DFT results

Formula  System  Functional  Remark  Gibbs energy of the fifth transition state relative to the separated reactants (Si-N breaks, 25 °C) [kJ/mol]
scission by HF(aq) with HCl(aq) of the Si–N bond in the Si(NH2)F2-N(SiH3)2 cluster model of SiN_x  associative mechanism, 3 additional explicit waters, preformed etchant complex at 1 mol/L  r2SCAN-D4/SMD//B3LYP-D4  this method missed its lab check; a structure keeps a stray imaginary mode  -55.4